DFT results

crystal, space group, system, method, remark, result
Sr2Fe2Si2C, "C2/m, No. 12", -, r²SCAN, "The state that began with all its spins parallel has lost its moments, and lies 31 meV per spin above this order in r2SCAN, which is far less than parallel spins do in the model. So its spins don't follow the model, and none of these values can be relied on", Curie–Weiss temperature -469 K
Hf6CrSb2, "P-62m, No. 189", -, r²SCAN + SOC, -, magnetic anisotropy constant K -0.0075 MJ/m³; magnetocrystalline energy -0.0089 meV per magnetic atom
La2NiSb4, "P-4m2, No. 115", -, r²SCAN+rVV10, -, C44 12.9 GPa
YbPdAuSi2, I-4m2, 197Au Mössbauer spectrum, r²SCAN, -, QS(Au) -0.08 mm/s; Vzz at the Au nucleus -0.74 ×10²¹ V/m²; gold electric field gradient (EFG) asymmetry parameter 0.00
GdVO4, "P4/nbm, No. 125", -, r²SCAN + SOC, -, magnetic anisotropy constant K 0.13 MJ/m³; magnetocrystalline energy 0.060 meV per magnetic atom
VCoSi, "Pnma, No. 62", -, r²SCAN, -, E_form -0.6 eV/atom
Ba2OTe, "P4/nmm, No. 129", "O-site N (N_O), in the growth regime where the defect forms most readily", r²SCAN+rVV10 with HSE06 band edges, -, ΔEf(q = 0) with the Fermi energy at the VBM 1.14 eV
BaSnF6 (10-10) covered by BiOF (001), -, -, r²SCAN+rVV10 with HSE06 band edges, this method missed its lab check, Ec(film) - Ec(substrate) -0.32 eV
Fe5NiIr4, "P4/mmm, No. 123", -, r²SCAN + SOC, -, magnetic anisotropy constant K 7.23 MJ/m³; magnetocrystalline energy 1.2 meV per magnetic atom
Ge5As2Te8, "P-3m1, No. 164", -, HSE06 + SOC, -, intrinsic S at 600 K 137 μV/K; intrinsic S at 900 K 111 μV/K
HfIr2Cu, "P4/mmm, No. 123", -, r²SCAN, -, Vzz at the Hf nucleus -9.06 ×10²¹ V/m²; magnitude of the Hf quadrupole coupling constant 738 MHz; maximum hafnium nuclear quadrupole resonance (NQR) frequency 158 MHz; Vzz at the Ir nucleus 12.3 ×10²¹ V/m²; iridium electric field gradient (EFG) asymmetry parameter 0.70
Cs2NiI4, P4/mmm, -, r²SCAN+U+rVV10 shifted to the HSE06 gap, -, long-wavelength refractive index 1.82; ε∞ 3.32; n(589 nm) 1.92; optical birefringence (λ → ∞) 0.171; birefringence Δn at 589 nm 0.265; optical absorption edge at 1 μm⁻¹ (direct transitions only) 2.46 eV
La3AuZn2, "P4/mmm, No. 123", -, r²SCAN, -, Vzz at the Au nucleus -6.76 ×10²¹ V/m²; gold electric field gradient (EFG) asymmetry parameter 0.00; magnitude of the Au quadrupole coupling constant 89.5 MHz; maximum gold nuclear quadrupole resonance (NQR) frequency 44.7 MHz
Zn4V2O9, P21, "V on Zn's site, site 2a at 0.28 0.7 0.39, in the growth that favours it most", r²SCAN with HSE06 band edges, -, defect formation enthalpy with the Fermi energy at midgap -0.39 eV
Y2Ni15Ga2, R-3m, -, r²SCAN + SOC, -, m_orb(Y) for M ∥ c -0.005 μB; orbital moment per Y atom (M ∥ a) -0.005 μB
KMnCl3, Pnma, -, r²SCAN + SOC, -, magnetic anisotropy constant K 0.0029 MJ/m³; magnetocrystalline energy 0.0023 meV per magnetic atom
Ag2CdO4, "I41/a, No. 88", p-type transport, HSE06 + SOC, "The holes are so heavy that they may hop rather than move in bands, which the calculation assumes", absolute Seebeck coefficient S(T = 300 K) at doping level N = 1e+18 cm⁻³ 807 μV/K; absolute Seebeck coefficient S(T = 300 K) at doping level N = 1e+19 cm⁻³ 609 μV/K; absolute Seebeck coefficient S(T = 300 K) at doping level N = 1e+20 cm⁻³ 411 μV/K; absolute Seebeck coefficient S(T = 300 K) at doping level N = 1e+21 cm⁻³ 215 μV/K
Fe2Bi3, "R-3c, No. 167", -, r²SCAN + SOC, -, magnetic anisotropy constant K 4.37 MJ/m³; magnetocrystalline energy 1.6 meV per magnetic atom
Pt2VS6, "P-1, No. 2", -, r²SCAN+rVV10 shifted to the HSE06 gap, -, optical absorption edge at 10 μm⁻¹ (direct transitions only) 1.38 eV
YAuOSe, P4/nmm, -, r²SCAN, -, Vzz at the Au nucleus 4.42 ×10²¹ V/m²; gold electric field gradient (EFG) asymmetry parameter 0.00; magnitude of the Au quadrupole coupling constant 58.4 MHz; maximum gold nuclear quadrupole resonance (NQR) frequency 29.2 MHz
Cs2IrF6, "P-3m1, No. 164", -, r²SCAN, -, Vzz at the Ir nucleus 44.2 ×10²¹ V/m²; iridium electric field gradient (EFG) asymmetry parameter 0.00
K3HgF7, "Cm, No. 8", -, r²SCAN, -, Vzz at the Hg nucleus 4.69 ×10²¹ V/m²; mercury electric field gradient (EFG) asymmetry parameter 0.43; magnitude of the Hg quadrupole coupling constant 43.9 MHz; maximum mercury nuclear quadrupole resonance (NQR) frequency 22.6 MHz
vacancy-ordered double perovskite Rb2PtI6, -, -, HSE06 + SOC, -, intrinsic S at 600 K -468 μV/K; intrinsic S at 900 K -336 μV/K
Ni(O2)F, "C2221, No. 20", -, r²SCAN+U, -, Ni root mean square displacement (1D RMSD) at 298 K 0.087 angstrom; O root mean square displacement (1D RMSD) at 298 K 0.089 angstrom; F root mean square displacement (1D RMSD) at 298 K 0.095 angstrom
Bi2WO4(TeO3)2, "C2/c, No. 15", "antisite Te on the W sublattice (Te_W), in the growth regime where the defect forms most readily", r²SCAN+rVV10 with HSE06 band edges, -, ΔEf(q = +1) with the Fermi energy at the VBM 0.20 eV; ΔEf(q = 0) with the Fermi energy at the VBM 0.58 eV; ΔEf(q = -1) with the Fermi energy at the VBM 3.52 eV; ΔEf(q = -2) with the Fermi energy at the VBM 5.22 eV
Ruddlesden–Popper Ba3Sn2O7, -, "Sn-site Sb (Sb_Sn), in the growth regime where the defect forms most readily", r²SCAN with HSE06 band edges, further charges may be stable, defect formation enthalpy with the Fermi energy at midgap -1.14 eV
K3IrCl7, "Cm, No. 8", -, r²SCAN+rVV10, -, size of the spin moment per iridium atom with spin-orbit interaction included 0.06 μB
TlHg2TcCl8, P-1, -, r²SCAN+rVV10 shifted to the HSE06 gap, -, n(589 nm) 2.45
Ba2SnS3F2, Pnma, electrons, r²SCAN + SOC, -, absolute Seebeck coefficient S(T = 900 K) at doping level N = 1e+18 cm⁻³ -660 μV/K; absolute Seebeck coefficient S(T = 900 K) at doping level N = 1e+19 cm⁻³ -462 μV/K; absolute Seebeck coefficient S(T = 900 K) at doping level N = 1e+20 cm⁻³ -266 μV/K; absolute Seebeck coefficient S(T = 900 K) at doping level N = 1e+21 cm⁻³ -83 μV/K
glassy SiN1.333, -, "Si-site Ru (Ru_Si), mean across sites", r²SCAN, the same calculation in HSE06 failed its lab check in oxides; a learned potential made the glass, charge-state transition level (2+/+) referenced to the VBM -0.40 eV; charge-state transition level (+/0) referenced to the VBM 0.26 eV; charge-state transition level (0/−) referenced to the VBM 1.41 eV; charge-state transition level (−/2−) referenced to the VBM 2.20 eV
CsBaHg4, P6/mmm, -, r²SCAN, -, Vzz at the Hg nucleus 24.4 ×10²¹ V/m²; mercury electric field gradient (EFG) asymmetry parameter 0.00
Ni5Ir3, "P4/mmm, No. 123", -, r²SCAN + SOC, -, magnetic anisotropy constant K -0.16 MJ/m³; magnetocrystalline energy -0.020 meV per magnetic atom